{"compound": "hexagonal SiC", "space_group": "P6_3mc, #186", "system": "substitutional Cr on the Si site at the Si-core 90° Shockley partial in the basal plane, 4H polytype, Burgers vector 1/3⟨1-100⟩, line along ⟨11-20⟩, glide plane (0001), core structure: glide set, with the single-period reconstruction, one defect per 12.3 Å of line", "method": "DFT-r2SCAN", "nearest-neighbour distance of Cr in the bulk, charge state 0 [Å]": 1.95, "Löwdin partial charge of Cr in the bulk for the 0 charge state [e]": 1.12, "local magnetic moment of Cr in the bulk host, charge state 0 (Hirshfeld partitioning) [μ_B]": 1.94, "relaxation volume in the bulk, charge state 0 [Å³]": 3.0}